- zincblende indium phosphide, Hᵢ, spin magnetic moments of 1 and 0 μB in charge states 0 and -1, respectively, metastable in charge state 0: r2SCAN meta-GGA (remark: one charge is never the lowest (negative U); this method missed its lab check) E(-1/0) - E_VBM 0.32 eV, E_CBM - E(-1/0) 0.71 eV
- 4H-silicon carbide, K_Si, at the 2a Wyckoff position with 4 C nearest neighbours, average distance 1.88 Å: r2SCAN with HSE06 band edges (remark: an unsure finite-size correction; the host's gap may be too narrow) E(-3/-2) - E_VBM 2.64 eV, E_CBM - E(-3/-2) 0.50 eV